Calculated properties

Task: estimate the HSE06 hybrid DFT result for orthorhombic NaOH in Pbcm.
Answer: net magnetic moment μ 0.0 μB per atom

Task: estimate the isotropic Eliashberg theory in PBEsol result for trigonal ScBeBr in P-3m1.
Answer: superconducting critical temperature Tc from the isotropic Eliashberg equations 1.3 K

Q: What does r2SCAN, from the optical spectrum give for cubic Al2OsRu in Fm-3m?
A: The conduction-electron plasma energy is 8.28 eV.

Task: estimate the r2SCAN meta-GGA result for orthorhombic PtCsH in Cmcm.
Answer: mass per unit volume 6.93 g/cm^3 and E_coh 3.25 eV/atom

Q: What does DFT (PBE) give for Ni2GaAl2 in P-3m1 (wavelength: 633, thickness: 10)?
A: The lowest principal plasma energy is 4.24 eV, the optical reflectivity at a wavelength of 633 nm is 49 %, the localised surface plasmon Q factor (−ε1/ε2) for 633 nm light is 0.00, the L* value is 74, the a* (CIE 1976 L*a*b*) is 1 and the CIE 1976 colour parameter b* is 1.

Task: estimate the PBEsol, quasi-harmonic to first order result for half-Heusler CoTaSb.
Answer: mean linear thermal expansivity at room temperature calculated with the PBEsol functional 9.4 ×10⁻⁶ K⁻¹, mean linear CTE (300–1000 K, PBEsol) 10.0 ×10⁻⁶ K⁻¹ and mode-averaged Grüneisen parameter at room temperature calculated with the PBEsol functional 2.13

Q: What does an optimally tuned hybrid with spin-orbit coupling give for CsPbF3 in R3c?
A: The calculated band gap is 5.3 eV.

Task: estimate the r2SCAN meta-GGA result for orthorhombic In2Tl2Dy in Cmmm.
Answer: V/N 26 A^3/atom

Q: What does isotropic Eliashberg theory in PBEsol give for tetragonal RhScH2 in P4/mmm?
A: The superconducting critical temperature Tc from the isotropic Eliashberg equations is 1.6 K.

Task: estimate the r2SCAN+rVV10 result for Cs3MgI4Br in I4/mcm.
Answer: calculated band gap 4.3 eV

Task: estimate the rev-vdW-DF2 result for trigonal Ba3KF6 in P-3m1 (without spin polarization).
Answer: mass per unit volume 3.68 g/cm^3 and N(EF) 0.075 per eV per atom

Q: What does r2SCAN meta-GGA give for rhombohedral ZnBa3O4 in R3m?
A: The net magnetic moment μ is 0.0 μB per atom.